Task: estimate the HSE12 result for a neutral Hf vacancy in HfSn2SiO8 (space group I-4m2) (48-atom cell).
Answer: calculated largest spacing between adjacent energy levels near the Fermi level 2.223 eV, calculated energy gap between occupied and unoccupied states 0.000 eV, total spin magnetic moment of the cell 4 μ_B and maximum site-projected spin moment 0.473 μ_B

Q: What does PBEsol give for the (100) surface of VNbO4 (space group Cmm2) (6.6 Å film)?
A: The electronic DOS in a window of about ±0.2 eV centered on the Fermi energy is 0.394 states/eV per atom, the DOS spin polarization near E_F is 50.95 % and the maximum site-projected spin moment is 1.060 μ_B.

Q: What does HSE06 give for a thin (100)-oriented layer of PdAgF4 (about 11 Å thick ({110} on the underlying tetragonal axes)) (remark: doubtful)?
A: The E_vac − E_F is 6.92 eV.

Q: What does PET-MAD-S 1.6+D3(BJ) (machine-learned potential) give for a neutral Te vacancy (next to 1 Bi and 5 Sb) in BiSb5Se6Te3 (space group P1) (30-atom cell, from the pure elements)?
A: The ΔE_f is 1.61 eV.